At the rev-vdW-DF2//r2SCAN+rVV10 level, the reaction O-H* + AlH3(NMe3) → O-AlH2(NMe3)* + H2 (first ligand exchange) on (101) face of α-cristobalite (SiO2) bearing 4.9 single silanols (≡Si–OH) per square nanometre (1.63 nm² cell) (remark: not checked against measurements) shows an E_ads before reaction (negative = bound) of -0.74 eV, an overall reaction energy ΔE (isolated reactants → isolated products) of -1.93 eV, a ΔE from infinitely separated reactants to infinitely separated products for the best of the sites tested of -2.07 eV, a relative energy of the adsorbed product state before desorption (separated reactants = 0) of -1.99 eV and a desorption energy E_des of the gaseous product of 0.06 eV.
According to HSE06-D3(BJ)//r2SCAN+rVV10, the reaction Si-H* + TaF5 → Si-TaF4* + HF (ligand exchange on a hydrogen-ended surface) on Si(100)-(2×1), with one H on each dimer atom (1.18 nm² cell) (remark: not checked against measurements) has an E_ads before reaction (negative = bound) of -0.65 eV, an overall reaction energy ΔE (isolated reactants → isolated products) of 0.86 eV, a relative energy of the adsorbed product state before desorption (separated reactants = 0) of 0.65 eV and a desorption energy E_des of the gaseous product of 0.21 eV.
According to HSE06-D3(BJ)//r2SCAN+rVV10 with a ωB97M-V cluster correction, the etch step (*Ge)SiH3 + HF(g) → *GeH + SiH3F(g) (HF breaking the last Si-Ge back bond) on Ge(111), with one H on each top Ge atom (1.25 nm² cell) (remark: not checked against measurements) has an E_ads of the reactant (negative if bound) of -0.15 eV, an overall reaction energy (isolated reactants to isolated products) of -0.81 eV, a relative energy of the adsorbed product state (separated reactants = 0) of -0.97 eV and a desorption energy of the gas-phase product of 0.16 eV.